Simulation summary

Task: estimate the r²SCAN+rVV10 on r²SCAN geometries result for an added Ga atom in a-Ga₂O₃ (cell average, taking the minimum-energy configuration from each cell) (remark: not checked against measurements; a learned potential made the glass; charge or spin leaves the guest in some cells; a charge between them is left out, as it didn't stay on the guest).
Answer: (3+/+) CTL above the VBM 2.00 eV

Task: estimate the r²SCAN+rVV10 result for the etch step CF4(g) → CF3 (on 1 P) + F (on 1 In) (CF4 breaking its C-F bond) on unpassivated InP(110) surface (surface area of 1.47 nm² per cell).
Answer: net Bader charge on the reacting In atom at the saddle point 1.10 e, net Bader charge on the reacting P atom at the saddle point -0.71 e, net Bader charge on the reacting C atom at the saddle point 2.20 e and net Bader charge on the reacting F atom at the saddle point -0.68 e

Q: What does HSE06 on r²SCAN geometries give for an O atom (bonded to 1 In and 2 Ga; 3.03 Å from the defect) at an O vacancy (charge 0; the missing O was bonded to 2 In and 1 Ga; nearest metals In at 1.6 Å, Ga at 1.7 Å, In at 2.6 Å, In at 3.3 Å and In at 3.6 Å) in amorphous indium gallium oxide with an atomic In:Ga ratio of 2:1 (remark: such values missed their lab check; a learned potential made the glass)?
A: The ¹⁷O quadrupole coupling C_Q (eQV_zz/h) is 5.83 MHz.

Task: estimate the PBEsol on HSE06 geometries result for the complex formed by a substitutional F impurity at the O site and a substitutional Hf impurity at the Y site (F_O–Hf_Y) in cubic Y₂O₃ (charge -2, spin 1, on the Y site with 6 O at a mean 2.28 Å, about C1 symmetry, nucleus: O with 4 Y at 2.21 to 2.32 Å, 2.23 Å from the atom with the most spin).
Answer: isotropic part of the ¹⁷O hyperfine tensor -5.88 MHz, ¹⁷O anisotropic HFCC A_aniso (A∥ = A_iso + 2A_aniso) -1.56 MHz, nuclear quadrupole coupling constant of ¹⁷O 0.90 MHz and site spin magnetisation (Voronoi-cell integration) 0.062 electrons

Q: What does RPBE on rescaled r²SCAN geometries give for Ar bound to the Si vacancy in Ti₅Si₃ (P6₃/mcm) (Ar in 8-fold Ti coordination) (remark: not checked against measurements)?
A: The ZPE-uncorrected E_bind(Ar_i–vacancy) with attraction taken as positive is 0.87 eV and the trapping energy of interstitial argon at the vacancy (positive if trapping is favourable, including r2SCAN zero-point energy) is 0.89 eV.

Task: estimate the r²SCAN result for a native O interstitial (Oᵢ) in hexagonal La₂O₃ (P-3m1) (net spin moment: 0 μB for charge +2, 1 μB for charge +1, metastable defect configuration for charge +1) (remark: one charge is never the lowest (negative U); one vibration describes it poorly; the host also self-traps holes; such barriers missed their lab check, and real ones can be far lower).
Answer: classical hole capture barrier at charge +1 from the configuration coordinate diagram 0.89 eV

Task: estimate the RPBE result for tetragonal MoSi₂(110) ∥ TiN(001) coincidence interface with Cl on an Si site (one impurity atom per 1.06 nm², near-coincidence match of 6:12 surface cells, in-plane rotation 1.7°, misfit accommodated by straining TiN 2.7% and -3.8%) (remark: the same calculation in r2SCAN missed its lab check; an idealized interface, with no sites tried inside the TiN).
Answer: Rice-Wang embrittlement energy per solute atom, signed negative for embrittlers and positive for cohesion enhancers, solute ending up on the MoSi₂ fracture surface -2.41 eV

Task: estimate the LAK ΔSCF on r²SCAN geometries result for a Zn atom (with a share of the trapped electrons; neighbours O at 2.08, 2.11 and 2.17 Å; nearest metal Zn at 2.60 Å; 1.56 Å from the defect) at an O vacancy (charge 0; the missing O was bonded to 4 Zn; nearest metals Zn at 1.6 Å, Zn at 1.6 Å, Zn at 1.7 Å, Zn at 2.1 Å and Ga at 3.5 Å) in non-crystalline In–Ga–Zn oxide with [In]:[Ga]:[Zn] = 5:1:6 (remark: not checked against measurements; a learned potential made the glass).
Answer: Zn 2p core-level shift (CLS) from the mean Zn binding energy in the pristine film 0.56 eV

Q: What does HSE06 on r²SCAN+rVV10 geometries give for ZnO (wurtzite), Be content 8.33% of cation sites (ε = +2% (biaxial), (0001) film, Zn₄₄Be₄O₄₈ SQS supercell, collective wurtzite-to-wurtzite inversion via the layered-hexagonal geometry) (remark: not checked against measurements)?
A: The transition-state energy for polarization switching, relative to the initial polar state is 188.3 meV per formula unit.

Task: estimate the r²SCAN+rVV10//rev-vdW-DF2 result for Co(CO)₃(NO) adsorbed on the Co-precovered (17.6 nm⁻²), Al/Co-terminated (110) surface of CoAl (in-plane cell area 0.91 nm²) (remark: the same calculation in rev-vdW-DF2 missed its lab check on clean surfaces; the energy of spin polarization is rev-vdW-DF2's; it may split as it lands; the slab's lower magnetic state isn't used).
Answer: surface binding energy of the adsorbate, Eb (negative if bound) -5.42 eV

Q: What does PBE0-D3(BJ)//ωB97X-D3(BJ) give for gaseous VCl3(OtBu) (name: (tert-butoxo)trichlorovanadium) (remark: not checked against measurements)?
A: The vertical IE is 8.62 eV, the IE_ad is 8.21 eV, the vertical EA is 2.54 eV, the electron affinity (adiabatic) is 3.17 eV and the vertical photodetachment energy of the anion is 3.69 eV.

Q: What does RPBE//r²SCAN+rVV10 give for the reaction SiH3* + H* → SiH2* + H2(g) (elimination from an adsorbed fragment; the group's H leaves with the other site's H) at the two atoms of one dimer (Si-SiH3 and Si-H) on otherwise H-covered 3C-SiC(001)-2×1 (1.52 nm² cell) (remark: not checked against measurements; the path's product lies well above the lowest)?
A: The energy barrier of the reverse surface reaction, from adsorbed products is 0.20 eV.

Q: What does PBEsol on r²SCAN+rVV10 geometries give for rutile TiO2 with 1 Mg for Ti and 1 W for Ti in 16 formula units (lowest arrangement found, stress-free, space group Fmm2, the ideal rutile cell's axes a ≤ b) (remark: this method missed its lab check)?
A: The high-frequency dielectric constant along a is 7.05, the high-frequency dielectric constant along b is 7.05 and the high-frequency relative permittivity parallel to the c axis is 8.24.

Task: estimate the HSE06 result for near-interface N_O in an a-Al₂O₃/a-InGa₃Zn₂O₈ stack (at a depth of 0.2 Å in amorphous InGa₃Zn₂O₈ from interface 1) (remark: one site in one model; a nearby site is lower; a lower state of another sort isn't counted; includes a wider rearrangement of the stack; an unsure charge correction; this method missed its lab check).
Answer: defect level (+5/+4) above EV of a-InGa₃Zn₂O₈ 1.11 eV and defect level (+4/+3) above EV of a-InGa₃Zn₂O₈ 1.72 eV

Q: What does r²SCAN+rVV10 give for the band of the rock of CH3 bonded to Si (the highest in wavenumber of 3 such; 3 modes per cell) at the reacting site before the step O-SiMe3* + SiH2(NEt2)2 → O-SiH2(NEt2)* + SiMe3(NEt2) (earlier: SiMe3(NMe2) binds at O-H and loses NMe2 as HNMe2) on OH-terminated α-cristobalite SiO₂(101) with 4.9 single Si-OH groups per nm² (in-plane cell area of 1.6 nm²) (remark: not checked against measurements)?
A: The out-of-plane IR intensity per cell is 36 km/mol.

Q: What does r²SCAN give for an O atom (bonded to 1 Ga and 2 Zn; 3.57 Å from the defect) at an O vacancy (charge +2; the missing O was bonded to 1 Ga and 2 Zn; nearest metals Zn at 1.8 Å, Zn at 1.8 Å, Ga at 2.9 Å, Zn at 3.1 Å and Zn at 3.5 Å) in amorphous gallium zinc oxide with an atomic Ga:Zn ratio of 1:5 (remark: such values missed their lab check; a learned potential made the glass)?
A: The ¹⁷O quadrupole coupling C_Q (eQV_zz/h) is 4.67 MHz and the EFG asymmetry parameter η is 0.20.